Computed values

Al₇As₃Sb₄ in Cm / r²SCAN / mean distance from the Al site to its 4 nearest neighbours 2.584 Å
ordered AlP₀.₂₅As₀.₇₅ in Cm / PBE / mean distance from the Al site to its 4 nearest neighbours 2.457 Å
ordered Al₀.₅Ga₀.₅As in Cm / PBEsol / mean distance from the Al site to its 4 nearest neighbours 2.458 Å